Simulation summary

## gas-phase reaction cyclo[CH(CH3)CH2CH2CH2CH2CH2] → cyclo[CH2CH2CH2CH2CH2CH] + CH3
optB88-vdW//PBE0-D3(BJ) results
reaction enthalpy at 298 K: 354.1 kJ/mol

## gas-phase reaction Ir(MeCp)(cod) + NH3 → Ir(NH2)(cod) + MeCpH, cod: 1,5-cyclooctadiene
r2SCAN-D4//PBE0-D3(BJ) results
remark: not checked against measurements; a species has a lower, rearranged form
reaction enthalpy at 298 K: 209.2 kJ/mol

## gas-phase ligand exchange ZnCl2 + SiH3N(CH3)2 → Zn(N(CH3)2)Cl + SiH3Cl
CCSD(T)//ωB97X-D3(BJ) results
remark: not checked against measurements
reaction enthalpy at 298 K: 68.7 kJ/mol

## the gas-phase reaction CH2NH → CHNH + H
rev-vdW-DF2//PBE0-D3(BJ) results
remark: not checked against measurements
reaction enthalpy at 298 K: 390.7 kJ/mol

## gas-phase reaction ZnMe(NHtBu) → ZnMe(NH2) + Me2C=CH2
ωB97M(2)//PBE0-D3(BJ) results
remark: not checked against measurements
reaction enthalpy at 298 K: 66.1 kJ/mol

## gas-phase reaction Te(NMe2)2 → TeH(NMe2) + MeN=CH2
r2SCAN-D4//PBE0-D3(BJ) results
remark: not checked against measurements
reaction enthalpy at 298 K: 72.9 kJ/mol

## gas-phase reaction Y(tBu)3 → YH(tBu)2 + Me2C=CH2
ωB97M(2)//PBE0-D3(BJ) results
remark: not checked against measurements
reaction enthalpy at 298 K: 92.7 kJ/mol

## the gas-phase reaction Zr(OiPr)4 + H2S → Zr(OiPr)3(SH) + iPrOH
ωB97M-V//PBE0-D3(BJ) results
remark: not checked against measurements
reaction enthalpy at 298 K: 38.2 kJ/mol
Gibbs energy of reaction at 298 K and 1 bar: 30 kJ/mol
Gibbs energy of reaction at 500 K and 1 bar: 23 kJ/mol
Gibbs energy of reaction at 700 K and 1 bar: 15 kJ/mol